ordered Mg0.5Cd0.5Se0.75Te0.25 in Cm by LAK => effective mass of electrons 0.18 m_e
InGa3N4 in P3m1 by RPBE => effective mass of electrons 0.11 m_e
CsPbBrCl2 in P4/mmm by r2SCAN => effective mass of electrons 0.23 m_e
M'-YTaO4 in P2/c, (010) in-plane biaxial strain of +1% by PBEsol (remark: doubtful: the result may have an error that comes from the set-up or the analysis) => effective mass of electrons 1.72 m_e
Ga2Al2SnO8 in C2/m, uniaxial strain ∥ [001]: +2% by PBE => effective mass of electrons 0.31 m_e
HfSn3Se6S2, two-dimensional crystal, +0.75% in-plane biaxial strain by PBE => effective mass of electrons 0.32 m_e
Cs3Bi7Se12 in Cm, [100] axis strained by +2%, remaining dimensions unchanged by PBE => effective mass of electrons 0.21 m_e
ordered Ba0.5Sr0.5ZrO3 in Fm-3m by vdW-DF => effective mass of electrons 0.50 m_e
ordered MgZr0.5Ti0.5O3 in P4/mmm by PBE => effective mass of electrons 0.27 m_e
CuAlCl4 in P2/m, uniaxial strain ∥ [100]: -2.4% by LDA => effective mass of electrons 0.42 m_e
Sn2CO6 in C2 by PBE+rVV10L => effective mass of electrons 0.32 m_e
ordered SrHf0.5Ti0.5O3 in P4/mmm, uniaxial strain ∥ [100]: +0.5% by PBE+U => effective mass of electrons 0.65 m_e
YGaO3 in R-3, R-3-type order, 43% pairs of dissimilar atoms by PBEsol => effective mass of electrons 0.30 m_e
ScInO3 in R3c, -1.5% biaxial strain in the (10-10) plane by PBE => effective mass of electrons 0.40 m_e
SnWO5 in I4mm by r2SCAN => effective mass of electrons 1.33 m_e
ordered Mg0.25Zn0.75Se0.5Te0.5 in Pm by LDA => effective mass of electrons 0.09 m_e
SbTaO4 in Cmmm by MS2 => effective mass of electrons 0.44 m_e
HfSn3O8 in P-42m, pressurized to 4 GPa by r2SCAN => effective mass of electrons 0.26 m_e
InGa5Te6, two-dimensional crystal, -1.2% in-plane biaxial strain by PBEsol => effective mass of electrons 0.38 m_e
HfGe2SiO8 in Pmm2 by PBE+D3(BJ) => effective mass of electrons 0.36 m_e
GaAl7As4Sb4 in Cm, -1.5% biaxial strain in the (100) plane by MS2 => effective mass of electrons 0.20 m_e
ZrSSe, two-dimensional crystal, -1.6% in-plane biaxial strain by WC+SOC (remark: doubtful: the gap is so narrow that the bands may be inverted) => effective mass of electrons 0.34 m_e
rhombohedral perovskite KNbO3, uniaxial strain ∥ [11-20]: +0.5% by RPBE => effective mass of electrons 0.72 m_e
Ga2S2Te in I41md by r²SCAN+rVV10 => effective mass of electrons 0.39 m_e